Calculated properties

- amorphous In-Ga-Zn oxide (In:Ga:Zn = 3:1:1), Zn atom (bonded to 4 O; 3.11 Å from the defect) at an O vacancy holding one H (charge +1; as H on metal; the missing O was bonded to 4 In; nearest metals In at 2.1 Å, In at 2.3 Å, In at 2.3 Å, In at 2.5 Å and In at 3.1 Å): HSE06 on r2SCAN geometries (remark: such values missed their lab check; a learned potential made the glass) quadrupole coupling C_Q of ⁶⁷Zn 15.1 MHz
- diamond(110) covered with H, reaction H* + H* → H2(g) (recombinative desorption) at two bonded surface atoms (C-H and C-H), 1.07 nm² simulation cell: transition-state theory on RPBE//r2SCAN+rVV10 (remark: r2SCAN+rVV10 missed its lab check on barriers; a spin crossing wasn't calculated; its electronic state is in doubt; the saddle may be that of another motion) log10 of the rate constant of crossing the barrier in s⁻¹ (700 °C) -4.5, log10 of the rate constant of crossing the barrier in s⁻¹ (900 °C) -1.0, log10 of the rate constant of crossing the barrier in s⁻¹ (1100 °C) 1.4
- reaction NiCp(NO)* + H* → Ni(NO)* + CpH* on Ni/Si-terminated NiSi(111) precovered with 2.6 H per nm², periodic surface cell of 1.16 square nanometres: r2SCAN+rVV10//rev-vdW-DF2 (remark: the same calculation in rev-vdW-DF2 missed its lab check on clean surfaces' barriers; the layer rearranges into a higher form than its reference, and a lower one may exist; a lower path, on which other bonds change too, may exist; only an estimate, as no saddle converged; further bonds break past the saddle) activation barrier from the separately adsorbed reactants 2.15 eV
- exchange reaction NbH₂F₃(g) + SiH₄(g) → NbH₃F₂(g) + SiH₃F(g): transition-state theory with Eckart tunneling on PBE0-D3(BJ)//ωB97X-D3(BJ) (remark: not checked against measurements) log10 of the rate constant in cm³ molecule⁻¹ s⁻¹ (100 °C, high-pressure limit) -18.6, log10 of the rate constant in cm³ molecule⁻¹ s⁻¹ (200 °C, high-pressure limit) -17.4, log10 of the rate constant in cm³ molecule⁻¹ s⁻¹ (300 °C, high-pressure limit) -16.7, log10 of the rate constant in cm³ molecule⁻¹ s⁻¹ (400 °C, high-pressure limit) -16.1
- product complex of the gas-phase ligand exchange ScCp3 + AlCl3 → ScCp2Cl + AlCpCl2, multiplicity = 1: ωB97X-D3(BJ) Al-C distance (bond that the reaction forms) 2.24 Å, Al-C Mayer bond order (bond that the reaction forms) 2.20
- bare CoSi2(111), ending in a Si-Co-Si trilayer, ordered monolayer of the phosphonic acid C12H27O3P (R-PO(OH)2 → RPO3H* + ½ H2, R = dodecyl), grafting density 3.28 molecules/nm², 2 per simulation cell: rev-vdW-DF2 (remark: this kind of calculation missed its lab check) monolayer thickness (from the uncoated surface's top atom to the molecules', not counting H) 12.2 Å
- hydrogen interstitial (H_i) in the vicinity of the interface between HfO₂/SiO₂ and Si₀.₅Ge₀.₅(001) coherently strained to silicon, 1.3 Å into the amorphous SiO2 from interface 1, the upper (001) face of Si0.5Ge0.5 against SiO2, bonded to 1 Si at charge +1, bonded to 1 Si at charge -1, Fermi level at the VBM of Si0.5Ge0.5, against H2 molecules: r2SCAN meta-GGA (remark: one site in one model; its rebonding leaves an atom further out short of a bond; not checked against measurements) formation energy (charge 0) 0.82 eV
- gas-phase dissociative ionization e⁻ + YCp2H → YCp2 + H⁺ + 2 e⁻: ωB97M-V//ωB97X-D3(BJ) (remark: not checked against measurements) thermochemical threshold energy at 0 K 16.73 eV